Calculated properties

Formula & Symmetry & Theory & Result \\
\hline
As1 P1 Ti1 Zr1 & P$\bar{6}$m2, #187 & r²SCAN & mean Bader basin volume V$_{Bader}$ of Zr 13.8 Å³; mean Bader basin volume V$_{Bader}$ of Ti 10.1 Å³; mean Bader basin volume V$_{Bader}$ of As 25.0 Å³; mean Bader basin volume V$_{Bader}$ of P 22.5 Å³ \\
La1 Ru1 Zn1 & P2$_1$/c, #14 & r²SCAN & mean Bader basin volume V$_{Bader}$ of La 22.7 Å³; mean Bader basin volume V$_{Bader}$ of Ru 22.9 Å³; mean Bader basin volume V$_{Bader}$ of Zn 18.1 Å³ \\
Sc3Rh3GeAs2 & P-62m & r²SCAN & mean Bader basin volume V$_{Bader}$ of Sc 10.6 Å³; mean Bader basin volume V$_{Bader}$ of Rh 19.2 Å³; mean Bader basin volume V$_{Bader}$ of Ge 15.0 Å³; mean Bader basin volume V$_{Bader}$ of As 21.2 Å³ \\
Sb3 Zr5 & Pnma, #62 & r²SCAN & mean Bader basin volume V$_{Bader}$ of Zr 17.8 Å³; mean Bader basin volume V$_{Bader}$ of Sb 31.2 Å³ \\
Al1 Ir1 Pt1 Ti1 & I$\bar{4}$m2, #119 & r²SCAN & mean Bader basin volume V$_{Bader}$ of Ti 8.8 Å³; mean Bader basin volume V$_{Bader}$ of Ir 22.4 Å³; mean Bader basin volume V$_{Bader}$ of Pt 21.3 Å³; mean Bader basin volume V$_{Bader}$ of Al 5.7 Å³ \\
K3SeF7 & P4/mbm & r²SCAN & mean Bader basin volume V$_{Bader}$ of K 19.8 Å³; mean Bader basin volume V$_{Bader}$ of Se 9.3 Å³; mean Bader basin volume V$_{Bader}$ of F 15.8 Å³ \\
CdZnTe2 & Cm & r2SCAN+rVV10 & mean Bader basin volume V$_{Bader}$ of Cd 23.9 Å³; mean Bader basin volume V$_{Bader}$ of Zn 17.3 Å³; mean Bader basin volume V$_{Bader}$ of Te 41.9 Å³ \\
Ni2 Pt3 Zn1 & P4/mmm, #123 & r²SCAN & mean Bader basin volume V$_{Bader}$ of Ni 9.9 Å³; mean Bader basin volume V$_{Bader}$ of Pt 17.0 Å³; mean Bader basin volume V$_{Bader}$ of Zn 10.1 Å³ \\